Computed values

| Formula | Symmetry | System | Method | Remark | Result | experiment |
|---|---|---|---|---|---|---|
| Ba<sub>2</sub>YAuO<sub>6</sub> | Fm-3m | calculated at 300 K | DFT (r2SCAN) | - | lattice thermal conductivity 5.3 W/(m K); isotopically pure lattice thermal conductivity 5.3 W/(m K); lattice thermal conductivity in 100 nm grains 4.2 W/(m K); lattice thermal diffusivity 2.3 mm²/s; isochoric heat capacity 2.31 MJ/(m³ K); heat capacity weighted anharmonic linewidth percent of frequency 1.7 | - |
| tolovkite (IrSbS) | P213 | - | r2SCAN + SOC | - | undoped Seebeck coefficient (900 K) 296 μV/K | - |
| betaII-lithium manganese silicate | - | - | r2SCAN+U and HSE06 | - | highest polar longitudinal frequency 1002 cm-1 | - |
| C20H26O16Zn2 | P-1 | holes | r2SCAN + SOC | The holes are so heavy that they may hop rather than move in bands, which the calculation assumes | Seebeck coefficient at 900 K (doping 1e+18 per cm³) 729 μV/K; Seebeck coefficient at 900 K (doping 1e+19 per cm³) 531 μV/K; Seebeck coefficient at 900 K (doping 1e+20 per cm³) 331 μV/K; Seebeck coefficient at 900 K (doping 1e+21 per cm³) 115 μV/K | - |
| ScZr3Sn2C2 | P3m1 | - | PBEsol + SOC | - | plasma energy 4.0 eV; root mean square Fermi speed 0.54 ×10⁶ m/s; states of both spins at Fermi level 0.37 per eV per atom; electron phonon coupling lambda 0.30; transport electron phonon coupling 0.32; phonon energy below which half of the transport coupling lies 20 meV | - |
| Sr<sub>5</sub>(BO<sub>3</sub>)<sub>3</sub>Br | C222<sub>1</sub> | - | DFT (r2SCAN) | - | highest phonon frequency 1354 cm-1; highest longitudinal phonon frequency at gamma 1354 cm-1 | - |
| Y2Ni2O7 | Fd-3m | - | r2SCAN+U | - | mean longitudinal polar phonon 49 meV | - |
| zinc oxide (ZnO) | P6<sub>3</sub>mc | - | DFT (r2SCAN) | - | strongest Raman line 69 cm-1; strongest Raman line percent of area 46; strongest Raman line efficiency 33 ×10⁻⁹ per cm per sr; total Raman efficiency 72 ×10⁻⁹ per cm per sr; mean electronic permittivity 4.44 | ZnO (wurtzite, P63mc): electronic permittivity = 3.72 (low temperature) |